First-principles data

* Gd4O4Se3 (Amm2): r2SCAN+rVV10 density 7.63 g/cm³, energy above competing phases -11 meV/atom, cohesive energy 6.42 eV/atom [observed: Gd4O4Se3 (phase not stated): density 7.35 g/cm³ (directly measured density)]